Computed values

Calculations on Lu(OH)2Cl [P21/m] with DFT-PBE yield a magnetic moment of 0.0 Bohr magnetons per atom.

With r²SCAN+rVV10, we obtain for FrS2Y [R-3m] a magnetic moment of 0.0 Bohr magnetons per atom.

Calculations on PtTc2 [P-62m] with DFT-PBE yield a magnetic moment of 0.0 Bohr magnetons per atom.

Calculations on Rb8Gd2O7 [P21/c] with DFT-r2SCAN yield a magnetic moment of 0.0 Bohr magnetons per atom.

Calculations on LiCoAsO4 (lithium cobalt arsenate) [Pnma] with r²SCAN+U yield a magnetic moment of 0.0 Bohr magnetons per atom.

With DFT-r2SCAN, we obtain for Mg3Sb4Sr3 [I-43d] a magnetic moment of 0.0 Bohr magnetons per atom.

With DFT-r2SCAN, we obtain for HfLuO6Ta [Imm2] a magnetic moment of 0.0 Bohr magnetons per atom.

Calculations on Cu2Fe2S3 [Cmcm] with r²SCAN+rVV10 yield a magnetic moment of 0.0 Bohr magnetons per atom.

Calculations on HSSc [P63/mmc] with DFT-PBE yield a magnetic moment of 0.0 Bohr magnetons per atom.

Calculations on F2LiO2Os [Pnc2] with DFT-r2SCAN yield a magnetic moment of 0.0 Bohr magnetons per atom.

With DFT-r2SCAN, we obtain for Cs2NiO3 [C2/c] a magnetic moment of 0.0 Bohr magnetons per atom.

Calculations on Zr2NiPt [Amm2] with DFT-r2SCAN yield a magnetic moment of 0.0 Bohr magnetons per atom.

Calculations on Si3N4 (silicon nitride) [R3c] with DFT-PBE yield a magnetic moment of 0.0 Bohr magnetons per atom.

With r²SCAN+U, we obtain for Pb4Fe2O7 [C2/m] a magnetic moment of 0.0 Bohr magnetons per atom.

With r²SCAN+U, we obtain for Br10Ce3Cs [Fm-3m] (remark: the magnetic order is undecided) a magnetic moment of 0.1 Bohr magnetons per atom.

With DFT-PBE, we obtain for AgCl6CrCs2 [R-3m] a magnetic moment of 0.3 Bohr magnetons per atom.

Calculations on Cr2K2S5 [Fdd2] with DFT-PBE yield a magnetic moment of 0.0 Bohr magnetons per atom.

Calculations on LiLaSn [P63/mmc] with DFT-r2SCAN yield a magnetic moment of 0.0 Bohr magnetons per atom.

With DFT-r2SCAN, we obtain for Nb2CH [P3m1] a magnetic moment of 0.0 Bohr magnetons per atom.

Calculations on AgCs2F6Tl [Fm-3m] with r²SCAN+rVV10 yield a magnetic moment of 0.0 Bohr magnetons per atom.

With DFT-r2SCAN, we obtain for Sc6Mg2H11 [P3m1] a magnetic moment of 0.0 Bohr magnetons per atom.

With DFT-r2SCAN, we obtain for Cs7I3O6Te2 [P-3] a magnetic moment of 0.0 Bohr magnetons per atom.

Calculations on H6SiYb [C2/c] with DFT-PBE yield a magnetic moment of 0.0 Bohr magnetons per atom.

Calculations on CaCo6La2 [I41/amd] with DFT-PBE yield a magnetic moment of 0.6 Bohr magnetons per atom.

With DFT-PBE, we obtain for Cs3MnS4 [I-43m] a magnetic moment of 0.0 Bohr magnetons per atom.

With DFT-PBE, we obtain for C8Cl2Co2Y5 [Pm] a magnetic moment of 0.0 Bohr magnetons per atom.

Calculations on As4Cs2Ni2O11 [P3] with r²SCAN+U yield a magnetic moment of 0.0 Bohr magnetons per atom.

With DFT-r2SCAN, we obtain for C4Lu3Os [Immm] a magnetic moment of 0.0 Bohr magnetons per atom.

With DFT-r2SCAN, we obtain for BHf2Ru6 [Fm-3m] a magnetic moment of 0.0 Bohr magnetons per atom.

Calculations on CsMg3CdBi3 [Pmm2] with r²SCAN+rVV10 yield a magnetic moment of 0.0 Bohr magnetons per atom.

With DFT-r2SCAN, we obtain for Al9C8Ce2 [R3m] a magnetic moment of 0.1 Bohr magnetons per atom.

With r²SCAN+rVV10, we obtain for Cu3LiO4 [C2/m] a magnetic moment of 0.0 Bohr magnetons per atom.